PBEsol run on Ni3Au2In2 in R-3m, (0001)-oriented surface, film 6.7 angstroms in thickness finished: vacuum work function = 4.71 eV
LDA run on TiNiSnS3 in P21/m, sheet, 3 layers finished: vacuum work function = 4.19 eV
HSE06 run on Pd2Te in I4/mmm, (001)-oriented surface, film 16.5 angstroms in thickness finished: vacuum work function = 4.16 eV
r2SCAN run on Ba2Cu3O5 in Immm, (010) surface, 7.9 Å film finished: vacuum work function = 3.83 eV
HSE03 run on AuAl8 in I4/mmm, (001)-oriented surface, film 8.0 angstroms in thickness finished: vacuum work function = 4.47 eV
PBEsol run on MoPt3 in Pmmm, (110)-oriented surface, film 4.5 angstroms in thickness finished: vacuum work function = 5.45 eV
optB86b-vdW run on KOsOBr4, nanosheet finished: vacuum work function = 6.40 eV
HISS run on LaCu2GaGe in P4/nmm, (100)-oriented surface, film 8.4 angstroms in thickness finished: vacuum work function = 4.09 eV
PBEsol+SOC run on ZrTiSi, (001) slab, ca. 7 Å thick, in the ordered crystal's own setting finished: vacuum work function = 3.28 eV
GAM run on Au6AgIn2 in P42/mnm, (100) surface, 17.8 Å film finished: vacuum work function = 4.32 eV
r²SCAN+SOC run on Pt5Au in P4/mmm, (110)-oriented surface, film 9.9 angstroms in thickness finished: vacuum work function = 5.62 eV
HISS run on NbTe2 (niobium(IV) telluride), nanosheet finished: vacuum work function = 5.34 eV
r2SCAN run on YNbN2 in P63/mmc, (11-20)-oriented surface, film 6.3 angstroms in thickness finished: vacuum work function = 3.07 eV
PBEsol run on Rb2LaOsO6 in Fm-3m, (110)-oriented surface, film 12.1 angstroms in thickness finished: vacuum work function = 3.72 eV
OFR2 run on Ru2Rh in P-3m1, (0001) surface, 12.8 Å film finished: vacuum work function = 5.01 eV
PBEsol run on Ta2AlC MAX phase, (10-10)-oriented surface, film 10.6 angstroms in thickness finished: vacuum work function = 4.22 eV
rVV10 run on VSnSe4, sulfur substitutional on selenium (next to 2 Sn and 1 V) in a sheet, x_S = 12.5% finished: vacuum work function = 5.63 eV
HSE06 run on CsF2, (001) slab, about 11 Å thick, with bromine in place of the outermost fluorine finished: vacuum work function = 5.41 eV
HSE06 run on Ir (iridium), (0001) slab, about 13 Å thick, with palladium in place of the outermost iridium finished: vacuum work function = 4.85 eV
GAM run on Co2PdAl3 in P4/mmm, (110)-oriented surface, film 4.0 angstroms in thickness finished: vacuum work function = 4.63 eV
HSE06 run on YZr2Ga, (110) film, about 8 Å thick (on the ordered crystal's own axes), with Ti for the outermost Zr (remark: doubtful) finished: vacuum work function = 3.33 eV
r2SCAN run on VNiGe in Pnma, (010)-oriented surface, film 5.4 angstroms in thickness finished: vacuum work function = 4.49 eV
LDA run on In2SSeTe, neutral selenium-on-tellurium antisite in a sheet, supercell of 35 atoms (remark: doubtful) finished: vacuum work function = 5.44 eV
rev-vdW-DF2 run on Rh2Pt in I4/mmm, (110)-oriented surface, film 9.5 angstroms in thickness finished: vacuum work function = 5.58 eV
HSEsol+SOC run on NbRh2Al3 in P4/mmm, (110)-oriented surface, film 8.3 angstroms in thickness finished: vacuum work function = 4.52 eV
r2SCAN run on ScRhCuSi2 in I-4m2, (100)-oriented surface, film 3.8 angstroms in thickness finished: vacuum work function = 4.41 eV
r²SCAN+rVV10 run on MgInAl in P4/nmm, (100) surface, 10.8 Å film finished: vacuum work function = 3.96 eV
r2SCAN run on HfIn2, (010) slab, about 14 Å thick, with cadmium in place of the outermost indium finished: vacuum work function = 4.20 eV
rev-vdW-DF2 run on Pd4Ag3 in I4/mmm, (101)-oriented surface, film 8.3 angstroms in thickness finished: vacuum work function = 4.80 eV
HSE06 run on V2PtSi2 in P4/mbm, (100)-oriented surface, film 9.3 angstroms in thickness finished: vacuum work function = 4.06 eV
HISS run on TaNbMoMn in P4mm, (110) surface, 13.2 Å film (remark: doubtful: the cells may be in different spin or electronic states, so their differences needn't come from the stated change) finished: vacuum work function = 4.71 eV
r²SCAN+SOC run on La3W2N6 in I4/mmm, (101)-oriented surface, film 7.8 angstroms in thickness finished: vacuum work function = 2.81 eV